Computed values

Calculations on Y12Zn6Sn [Im-3] with r2SCAN (remark: metallic, and in good metals electrons carry most of the heat) yield a B/G ratio of 3.03, a longitudinal elastic wave velocity (v_l) of 3.87 km/s, a shear wave velocity of 1.85 km/s, an average sound velocity of 2.08 km/s, a Debye temperature θ_D of 208 K and a minimal lattice thermal conductivity (k_min) of 0.47 W/m·K. Calculations on Ca₆Ag₃Si₅ [Cm, no. 8] with r2SCAN (remark: metallic, and in good metals electrons carry most of the heat) yield a B/G ratio of 1.68, a longitudinal elastic wave velocity (v_l) of 5.35 km/s, a shear wave velocity of 3.08 km/s, an average sound velocity of 3.42 km/s, a Debye temperature θ_D of 358 K and a minimal lattice thermal conductivity (k_min) of 0.79 W/m·K. With r2SCAN, we obtain for Mn2Pd8S [P4/mmm] (remark: metallic, and in good metals electrons carry most of the heat) a B/G ratio of 3.21, a longitudinal elastic wave velocity (v_l) of 4.75 km/s, a shear wave velocity of 2.23 km/s, an average sound velocity of 2.51 km/s, a Debye temperature θ_D of 303 K and a minimal lattice thermal conductivity (k_min) of 0.84 W/m·K. With r²SCAN+rVV10, we obtain for LaBi₃ [I4/mmm, no. 139] (remark: metallic, and in good metals electrons carry most of the heat) a B/G ratio of 4.97, a longitudinal elastic wave velocity (v_l) of 2.66 km/s, a shear wave velocity of 1.06 km/s, an average sound velocity of 1.20 km/s, a Debye temperature θ_D of 114 K and a minimal lattice thermal conductivity (k_min) of 0.27 W/m·K.